First-principles data

the reaction Al(CH3)3* → Al(CH3)2* + CH3* on Al-terminated Al3Ti(110); RPBE//rev-vdW-DF2 (remark: no saddle, as the path falls straight to the products; further bonds break past the saddle; the top lies below the separated reactants or products); barrier along the proposed path, relative to the adsorbed reactant: -0.06 eV; apparent activation energy along the proposed path, relative to the reactant in the gas phase: -0.11 eV
Al surface vacancy on Al-terminated D0_22-Al3Ta(001), without reconstruction, thermodynamically most stable termination; PBEsol (remark: not checked against measurements; this ideal face wouldn't be stable in equilibrium); E_f^eff at 300 °C (relative to stoichiometric bulk): 0.03 eV
(111) face of TiN with a full O adlayer, one-third H-capped, occupying the positions of the missing next N layer, C atom (bonded to 2 H, C and Ga; one of 3 alike) of intact adsorbed GaEt3, surface coverage 1.08 nm⁻²; RPBE ΔSCF on r²SCAN+rVV10 geometries (remark: its lab check passed, but had no case like this; an idealized termination; the hole is probably overscreened in this small cell); C 1s core-electron binding energy (CEBE) from EF on a scale anchored to one measured line: 284.16 eV
amorphous 1:3:6 indium-gallium-zinc oxide, O atom (neighbours Zn at 1.89 Å (which has 2 O), Zn at 1.97 Å (4 O), Zn at 1.99 Å (4 O), Zn at 2.03 Å (4 O); 3.07 Å from the defect) at an O vacancy holding one H (charge 0; as H on metal; the missing O was bonded to 1 Ga and 3 Zn; nearest metals Zn at 1.8 Å, Ga at 1.9 Å, Zn at 2.2 Å, Zn at 2.7 Å and Zn at 3.5 Å); r2SCAN (remark: not checked against measurements; a learned potential made the glass; it may ionize in a larger cell; this form is never the stable one in HSE06); ¹⁷O Fermi contact term: -49.1 MHz; ¹⁷O hyperfine tensor eigenvalue closest to zero: -38.9 MHz; intermediate-magnitude ¹⁷O A-tensor principal component: -38.9 MHz; largest-magnitude principal value of the ¹⁷O hyperfine tensor: -69.5 MHz
interstitial molecular H2 in amorphous In-Ga-Zn-O with In:Ga:Zn of 2:2:1; HSE06 (remark: a learned potential made the glass; not checked against measurements); H2 migration barrier standard deviation (lowest single hop per site, over sites next to voids, defect charge 0): 0.26 eV; scatter (one standard deviation) among sites beside voids of the lowest single-step reaction barrier from H2 to one H on a metal atom and an OH group in charge state 0: 0.30 eV
bare (0001)-oriented α-Al2O3 substrate, ordered monolayer of the carboxylic acid C12H24O2 (R-COOH → RCOO* + H*, R = undecyl, H* on a surface anion), 2.56 molecules/nm², 1 per cell; r²SCAN+rVV10 on rev-vdW-DF2 geometries (remark: not checked against measurements); reaction energy per molecule relative to the uncoated surface and gas-phase molecules (negative = favorable): -2.99 eV
Y in place of Hf at the head-to-tail 90° domain wall on (011) in polar orthorhombic (Pca21) Hf0.5Zr0.5O2, a twin that exchanges b and c, by the operation (a,c,b), cations ordered in planes that alternate along a, charge -1, defect at (0, 0, 0) of the non-polar parent's cell, one defect per 75 Å² of wall, wall moving with oxygen staying in its cation tetrahedron; LDA on r²SCAN+rVV10 geometries (remark: not checked against measurements); energy barrier for moving the defect-free domain wall over the same wall area: 0.088 eV
Sn(SiH3)3⁻ formation through loss of neutral SiH3 in DEA to gaseous Sn(SiH3)4; r²SCAN-D4//ωB97X-D3(BJ) (remark: not checked against measurements); Eth (thermochemical, 0 K): -0.02 eV
a-HfO2 with an OH site density of 6.7 sites/nm², reaction [C2H5O]* + HfCl4 → Cl* + [C2H5O]HfCl3 at a full inhibitor layer of ethanol (bound by EtOH + OH* → C2H5O* + H2O; 5.9 per nm²), less one molecule per cell,, 1.19 nm² supercell, gas pressure 10 Pa; transition-state theory on ωB97M-V//r²SCAN+rVV10 (remark: not checked against measurements; in the adsorbed product the ligand only bridges to the surface; one patch of a glass that a learned potential made; the separated products may be too high; with estimated vibrations); kB T² d ln k_des/dT for the gaseous product at 250 °C: 1.50 eV; base-10 logarithm of the product desorption rate constant in s⁻¹ at 250 °C: 5.5
interstitial H near the interface of nitrided SiO2 on 4H-SiC(11-20), 5.5 Å from interface 1 in a-SiO2, bonded to 1 O for q = +1 and to 1 Si for q = -1; HISS (remark: one site in one model; a metastable level in HSE06; its depth differs with its charge; the same calculation in HSE06 missed its lab check); ε(+1/0) − E_VBM, 4H-SiC: 2.87 eV; ε(0/-1) − E_VBM, 4H-SiC: 1.69 eV
perovskite-structured LaErO3, Pnma symmetry, no applied stress; r²SCAN+rVV10 (remark: not checked against measurements; 4f levels left out); O character of the VBM: 0.85; Er character of the VBM: 0.10; La character of the VBM: 0.06; CBM La fraction: 0.64; CBM Er fraction: 0.33
K–Cr pair (neutral atoms, isolated), spin treatment: unrestricted, state: lowest found; scalar-relativistic r²SCAN; ⟨S²⟩(R = 1.1 Å): 3.76; ⟨S²⟩(R = 1.2 Å): 3.77; ⟨S²⟩(R = 1.3 Å): 3.78; ⟨S²⟩(R = 1.4 Å): 3.81; ⟨S²⟩(R = 1.5 Å): 8.78; ⟨S²⟩(R = 1.6 Å): 8.80